A neutral Ni vacancy in La2YNi (space group Pnma) (32-atom cell, from the pure elements) was studied in DFT-r2SCAN, where its formation energy equals 0.93 eV.
Within DFT-r2SCAN, a neutral Ir-on-In antisite (IrIn) in tetragonal ZrIr2In (space group P4/mmm) (32-atom cell, μi = μi(pure element)) is found to have a formation energy of -0.94 eV.
A neutral Si-on-As antisite in MgRh6SiAs3 (space group P-6m2) (33-atom cell, from the pure elements) was studied in DFT-PBEsol, where its formation energy equals -0.72 eV.
Within MACE-MPA-0 (machine-learned potential), a neutral Sr vacancy (VSr) in tetragonal strontium copper oxychloride (Sr2CuO2Cl2) (space group I4/mmm) (35-atom cell, μi = μi(pure element)) is found to have a formation energy of 6.25 eV.
Within SevenNet-0 (machine-learned potential), a neutral F vacancy (VF) in monoclinic AcCN2F (space group P2_1/m) (40-atom cell, μi = μi(pure element)) is found to have a formation energy of 3.91 eV.
Within SCAN+rVV10, a neutral Hf vacancy (VHf) (next to 6 Hf, 4 Ir and 4 Zn) in orthorhombic Hf4IrZn3 (space group Pmmm) (32-atom cell, μi = μi(pure element)) (remark: doubtful: it includes the strain energy of another functional's geometry) is found to have a formation energy of 1.65 eV.
Within DFT-HSE06, a neutral Ga-on-Al antisite (GaAl) (3-fold site) in triclinic Ga5Al2N5P2 (space group P1) (28-atom cell, μi = μi(pure element)) (remark: doubtful: it includes the strain energy of another functional's geometry) is found to have a formation energy of 1.45 eV.
A neutral V-on-Fe antisite in V2FeGa (space group Ama2) (32-atom cell, from the pure elements) was studied in DFT-r2SCAN, where its formation energy equals -0.43 eV.
A neutral Y-on-Ca antisite (YCa) in tetragonal CaMg6Y (space group P4/mmm) (32-atom cell, μi = μi(pure element)) was studied in r2SCAN-L (remark: doubtful: it includes the strain energy of another functional's geometry), where its formation energy equals -0.14 eV.
A neutral Al vacancy (VAl) (next to 1 As and 3 P) in monoclinic In2AlP2As (space group Cm) (36-atom cell, μi = μi(pure element)) was studied in DFT-r2SCAN, where its formation energy equals 4.05 eV.
Within PET-OMAD-S (machine-learned potential), a neutral Y vacancy (site 1 of 5) in Y12In3Al (space group P4/mmm) (32-atom cell, from the pure elements) is found to have a formation energy of 1.30 eV.
A neutral Sr vacancy (VSr) in tetragonal Sr2Pt3InGe4 (space group P-4m2) (30-atom cell, μi = μi(pure element)) was studied in DFT-r2SCAN, where its formation energy equals 3.82 eV.